HgZnS2 in Cm by DFT (LDA) -> CBM effective mass 0.08 m₀
B1 C1 Na1 in P-6m2 by MN15-L (remark: doubtful: the gap is so narrow that the bands may be inverted) -> CBM effective mass 0.36 m₀
Cd4S2SeTe in I-4 by v2-sregTM -> CBM effective mass 0.11 m₀
Cl5 Nb1 Rb2 Se1 in I4mm by optB88-vdW (remark: doubtful) -> CBM effective mass 1.83 m₀
GaNbO4 in Cmcm by r²SCAN+D3(BJ) -> CBM effective mass 0.92 m₀
Ge1 Mg2 P4 Sn1 in I-4 by DFT-r2SCAN (remark: doubtful) -> CBM effective mass 0.45 m₀
Be1 Se4 Te1 Zn4 in Cm by DFT-HSE06 -> CBM effective mass 0.15 m₀
Br5 Ca4 P1 in C2/m by DFT (LDA) -> CBM effective mass 0.46 m₀